{"compound": "Al5IrNi3Ru", "space_group": "Cm, No. 8", "method": "hybrid DFT (HSE06)", "mean atomic volume [Å³/atom]": 13.4}
{"compound": "La4SnPTe2", "space_group": "P2/m", "method": "MACE-MPA-0 (machine-learned potential)", "mean atomic volume [Å³/atom]": 33.0}
{"compound": "ordered In0.75Ga0.25As0.5Sb0.5", "space_group": "Amm2, No. 38", "system": "+2% biaxial strain in the (010) plane", "method": "PET-OMat-S (machine-learned potential)", "mean atomic volume [Å³/atom]": 32.3}
{"compound": "Al4Co7Sn", "space_group": "P-3m1, No. 164", "method": "HSEsol", "remark": "doubtful", "mean atomic volume [Å³/atom]": 12.5}
{"compound": "C2I6SiY6", "space_group": "C2/m, No. 12", "method": "rev-vdW-DF2", "mean atomic volume [Å³/atom]": 28.4}
{"compound": "Ge2Sc", "space_group": "Cmcm, No. 63", "system": "-1.6% biaxial strain in the (001) plane", "method": "DFT (r2SCAN)", "mean atomic volume [Å³/atom]": 18.0}
{"compound": "AlMo8NiTi2", "space_group": "P-1, No. 2", "system": "at 6 GPa", "method": "hybrid DFT (HSE06)", "mean atomic volume [Å³/atom]": 14.7}
{"compound": "ordered Ba0.5Sr0.5WO4", "space_group": "I-4, No. 82", "method": "DFT-PBEsol", "mean atomic volume [Å³/atom]": 15.5}